Task: estimate the GGA-PBEsol result for a (001) slab of α-cristobalite silica (8.9 Å thick film).
Answer: ionisation energy 7.79 eV
Experiment gives SiO2 (amorphous) an ionisation energy of 9.4 eV.

Task: estimate the HSE06@PBE result for a (0001) film of GaAlO3 (about 9 Å thick, with Bi for the outermost Ga).
Answer: ionisation energy 5.67 eV